formula	space group	case	method	remark	vacuum work function [eV]	lab value
Ge1 Ni1 Pd1 Si1(010)	Pmc2$_1$, orthorhombic	5.9 Å film	r²SCAN	-	4.3	-
Br6 Na3 Sm1(11-20)	R-3, rhombohedral	7.4 Å film	GGA-PBEsol	-	6.1	-
Ga1 La2 Pt1(010)	P2$_1$/m, monoclinic	10.8 Å film	SG4	-	3.0	-
Au3 Cu1 Ni2 Sn6(11-20)	P-31m, trigonal	3.6 Å film	HSE06	-	4.6	-
Ge1 Sc2 Te4(001)	P-1, triclinic	6.4 Å film	r2SCAN+SOC	-	5.6	-
Ge2 La1 Mg1 Pd2	-	slab cut parallel to the (10-10) plane, about 8 Å thick (on the ordered crystal's own axes), with Pt for the outermost Pd	rev-vdW-DF2	doubtful	3.7	-
Ca2AlF8	-	(100) film, about 13 Å thick (on the ordered crystal's own axes), with Ba for the outermost Ca	HSE06	-	7.2	-
Al1 Ru4 Ta2 Ti1	-	slab cut parallel to the (110) plane, about 9 Å thick	r²SCAN	-	4.6	-
Ba3 La1 Mg4(110)	P4/mmm, tetragonal	14.6 Å film	GGA-PBEsol	-	2.7	-
F5 Rb2 Ti1(010)	Immm, orthorhombic	12.6 Å film	r²SCAN	-	2.4	-
Co1 Y2 Zn1(110)	P4/mmm, tetragonal	9.6 Å film	HSE06	doubtful	3.3	-
Ga1 O1 Ti3(110)	Cmcm, orthorhombic	8.9 Å film	LDA	-	3.6	-
BaMgAu2Zn2	P-3m1	(10-10) surface, 15.6 Å film	optB88-vdW	-	4.1	-
Al1 Cu1 V1(001)	P4/nmm, tetragonal	8.4 Å film	LDA	-	4.8	-
Np1 Pt1(010)	Cmcm, orthorhombic	5.1 Å film	r²SCAN	doubtful: the cells may be in different spin or electronic states, so their differences needn't come from the stated change	3.0	-
V5Mo4Rh	P4/mmm	(101) surface, 8.9 Å film	r²SCAN	-	3.6	-
Al4 Ru5 Ti1(110)	P4/mmm, tetragonal	4.2 Å film	HISS	-	4.7	-
In1 Sn3	-	slab cut parallel to the (0001) plane, about 11 Å thick	r²SCAN	-	4.1	-
Mo2 Nb1 Se6	Cm, monoclinic	two-dimensional structure, 2 layers	r2SCAN+D3(BJ)	-	5.6	-
Cu2 Ni1 Rh1(010)	C2/m, monoclinic	3.8 Å film	HSE06	doubtful	4.3	-
Ge3 La1 Os1(100)	I4mm, tetragonal	13.2 Å film	GGA-PBEsol	-	4.2	-
LaPtGe2	Cmcm	(001) surface, 11.0 Å film	GGA-PBEsol	-	3.9	-
Ba2PtAuAl4	Amm2	(010) surface, 10.7 Å film	SG4	-	3.7	-
VRh	Cmmm	(100) surface, 14.4 Å film	vdW-DF	-	4.2	-
Al3 Co1 Ni3(100)	Imm2, orthorhombic	6.6 Å film	rMS-RPBEl	-	4.2	-
Ge6 Mo1 Nb2(001)	C222, orthorhombic	6.7 Å film	LDA	-	4.2	-
Rb2TaCl6	Fm-3m	(111) surface, 11.5 Å film	GGA-PBEsol	-	3.4	-
Fe2B	I4/mcm	(100) surface, 7.5 Å film	r²SCAN	doubtful	3.3	Fe2B (I4/mcm): work function = 3.3 eV
Ag1 Au1 Cu1 In3(110)	C2/m, monoclinic	4.7 Å film	GAM	-	4.1	-
Ba2 In1 Pt4 Sn1(10-10)	P-3m1, trigonal	4.0 Å film	r2SCAN+SOC	-	2.5	-
C1 Ge2 Mo2 Y2(100)	C2/m, monoclinic	4.6 Å film	LDA	-	3.9	-
Ni3 Ru1 Y4(110)	P4/mmm, tetragonal	11.8 Å film	HSE06	-	3.3	-